Compound, Symmetry, Functional, Remark, Formation energy [eV per atom]
Ta3TiW2Pt2 intermetallic, I4mm, MACE-MPA-0 (machine-learned potential), -, -0.38
Zr6CBi, R-3, MS-B86bl, -, -0.37
CuZn2AlTe4, Aem2, GGA-PBEsol, -, -0.34
ZrAu7, Fm-3m, PET-OMat-S (machine-learned potential), -, -0.11
Bi2Se5 (bismuth selenide), C2/m, PET-OMat-S (machine-learned potential), doubtful: it includes the strain energy of another functional's geometry, -0.08
C6H23N3NiO7Te, P-1, r2SCAN+rVV10, -, -0.54
Mg2Cd3Se3Te2, R3m, WC, doubtful: it includes the strain energy of another functional's geometry, -0.66
Al2PbZrO6 (aluminum lead zirconium oxide), R3, BLYP, doubtful: it includes the strain energy of another functional's geometry, -2.83
Ga4Al3P3Sb4, R3m, r²SCAN, -, -0.30
UZnGa intermetallic, P6_3/mmc, r²SCAN, doubtful, -0.23
HfZrO4 (hafnium zirconium oxide), P2_1/c, r²SCAN, -, -3.82
PbSiN2, I-42d, r²SCAN, doubtful: two programs disagree under PBEsol, -0.48
HfTiFe3P2, R3m, MACE-MPA-0 (machine-learned potential), -, -0.63
Sc3VIr4, R-3m, LDA, doubtful: it includes the strain energy of another functional's geometry, -0.78
Sc3BiN2, P63/mmc, PET-OMat-S (machine-learned potential), -, -1.45
Ca2MgPt4Ge3 (calcium magnesium platinum germanide), P-4m2, AM05, doubtful: it includes the strain energy of another functional's geometry, -0.77